Computed values

Compound; Case; Functional; Remark; Result
dimerized Si(100)-(2×1) with one terminal Si-Cl bond per dimer atom; "etch step Cl2(g) → Cl (held as an anion, near the surface but with no covalent bond to it) + Cl (on the site's own Si and its neighbour Si), with the surface's Si-Si (the named bond) parted (the first reaction of Cl2 near the Si-Si dimer bond of (*Si)2(*SiCl)SiCl; biaxially strained by -2%), 1.14 nm² surface cell"; r2SCAN+rVV10; not checked against measurements; "adsorption energy ΔE_ads of the unreacted species (more negative = more strongly bound) -0.18 eV; ΔE (separated reactants → product) -0.07 eV"
bare m-HfO2(001) surface; etch step COF2(g) → COF (on 1 Hf and 1 O) + F (on 2 Hf), with the surface's Hf-O formed, and Hf-O parted (COF2 breaking its C-F bond), 1.06 nm² surface cell; r2SCAN+rVV10; "not checked against measurements; the surface is metastable, as it has a lower form"; "adsorption energy E_ads prior to reaction, with negative values for exothermic adsorption -0.93 eV; ΔE_rxn (separated reactants → product) -3.68 eV"
SiO2(101) (α-cristobalite, 4.9 single silanols/nm²); "reaction O-W(NtBu)2(NMe2)* + H → O-W(NtBu)2(NMeCH2)* + H2 (hydrogen abstraction by a radical; following O-H* + W(NtBu)2(NMe2)2 → O-W(NtBu)2(NMe2)* + HNMe2; the grafted W is bonded to one O of the surface), 1.63 nm² supercell"; RPBE//r2SCAN+rVV10; "not checked against measurements; no other adsorption site was searched"; binding energy of the reactant to the surface (negative if bound) 0.07 eV
H-terminated Ge(110) (one H per surface Ge atom); etch step (*Ge)(*GeH)2GeH + HCl(g) → (*GeH)2GeHCl + *GeH (HCl breaking the Ge-Ge back bond), 1.36 nm² surface cell; rev-vdW-DF2//r2SCAN+rVV10; not checked against measurements; "adsorption energy ΔE_ads of the unreacted species (more negative = more strongly bound) -0.15 eV; ΔE (separated reactants → product) -0.10 eV"
bare β-Si3N4(0001); reaction ZrCp(NMe2)3 → Zr(C5H5)(NMe2)2* + NMe2* (dissociative adsorption), 1.50 nm² cell; r2SCAN+rVV10; not checked against measurements; "binding energy of the reactant to the surface (negative if bound) -6.61 eV; product energy relative to the isolated reactants -5.76 eV"
pristine rutile SnO2(110); etch step PF3(g) → F (on 1 Sn) + PF2 (on 1 O and 1 Sn) (PF3 breaking its P-F bond), 1.29 nm² surface cell; r2SCAN+rVV10; "not checked against measurements; sensitive to the slab's thickness"; "adsorption energy ΔE_ads of the unreacted species (more negative = more strongly bound) -0.77 eV; ΔE (separated reactants → product) -2.06 eV"